First-principles data

| Formula | System | Theory | Remark | Total energy relative to the ferroelectric orthorhombic phase (Pca21) [meV per formula unit] |
|---|---|---|---|---|
| monoclinic (P21/c) Hf0.5Zr0.5O2 with Y on 12.5% and Ge on 6.25% of cation sites and compensating vacancies on 3.12% of O sites | relaxed lattice parameters and positions (zero stress), one Hf13Zr13Y4Ge2O62 SQS, no configurational averaging | HSE06 on r2SCAN+rVV10 geometries | not checked against measurements | -32.5 |